Task: estimate the r2SCAN+rVV10 result for an F atom (in CF; bonded to C) of reacted CF2 (split into CF (on Co and Si) and F (on Si)) on (111)-oriented CoSi2 with a bare surface ending in the atomic planes Si, Co, Si (adsorbate coverage of 0.91 per nm²) (remark: other products may be lower).
Answer: F–C bond length 1.40 Å and height above the topmost non-hydrogen atom of the adsorbate-free surface 1.5 Å

Task: estimate the optB88-vdW//rev-vdW-DF2 result for the elementary step Rh(PF3)4* → Rh(PF3)3* + PF3* on RhAl(110) with mixed Al/Rh termination (remark: the same calculation in rev-vdW-DF2 missed its lab check; the saddle has no imaginary mode on a rigid slab).
Answer: E_a from the adsorbed reactant 0.01 eV

Q: What does LAK on r2SCAN geometries give for an In atom (bonded to 6 O at 2.12 to 2.24 Å) in amorphous In-Ga-Zn oxide (In:Ga:Zn = 2:1:2) (defect-free, quenched sample 3) (remark: such values missed their lab check, which had only other elements; a learned potential made the glass)?
A: The quadrupole coupling constant C_Q of ¹¹⁵In is -176 MHz.

Task: estimate the r2SCAN on r2SCAN+rVV10 geometries result for a surface O atom (bonded to Si, and to Hf of the adsorbate; 0.3 Å below the adsorbate-free surface's top heavy atom) beside the adsorbed product of the step O-HfCl3* + H2O → O-HfCl2(OH)* + HCl (earlier: HfCl4 binds at O-H and loses Cl as HCl) on α-cristobalite SiO2(101) with 4.9 single silanols per nm² (coverage 0.61 per nm²) (remark: the product may have lower forms).
Answer: atoms-in-molecules (AIM) charge on O in the ground state -1.43 e and net Bader charge of the core-ionized oxygen atom, core-hole charge included -0.82 e

Task: estimate the CCSD(T)//ωB97X-D3(BJ) result for the gas-phase ion-pair formation e⁻ + CoH(CO)2 → CoH(CO)⁻ + CO⁺ + e⁻ (remark: not checked against measurements).
Answer: thermodynamic threshold (T = 0 K) 13.63 eV

Task: estimate the DFT-PBEsol result for monoclinic (P21/c) Hf0.5Zr0.5O2 with Al on 6.25% of the cation sites, Si on 3.12% of the cation sites and compensating vacancies on 1.56% of the O sites (stress-free, one quasi-random Zr15Hf14Al2SiO63 cell) (remark: not checked against measurements).
Answer: direction-averaged optical permittivity 4.94

Q: What does optB88-vdW//r2SCAN+rVV10 give for the reaction Ru(dmbd)(CO)3 → Ru(dmbd)(CO)2* + CO* (Ru(dmbd)(CO)3 = tricarbonyl(2,3-dimethylbutadiene)ruthenium) on bare Pt(111) (1.07 nm² cell) (remark: not checked against measurements; its electronic state is in doubt)?
A: The reaction energy from the separated reactants to the adsorbed products, with the surface annealed is -3.55 eV.

Task: estimate the HSE06 on r2SCAN geometries result for an H atom (neighbours Zn at 1.61 Å (which has 3 O), Zn at 1.68 Å (3 O); nearest O at 2.61 and 2.89 Å) at an O vacancy holding one H (charge 0; as H on metal; the missing O was bonded to 1 Ga and 3 Zn; nearest metals Ga at 2.0 Å, Zn at 2.0 Å, Zn at 2.3 Å, Zn at 2.6 Å and Ga at 3.5 Å) in gallium zinc oxide (amorphous, 1 Ga per 2 Zn) (remark: a learned potential made the glass; this form is never the stable one in HSE06).
Answer: s contribution to the local spin moment in the PAW sphere 0.005 electrons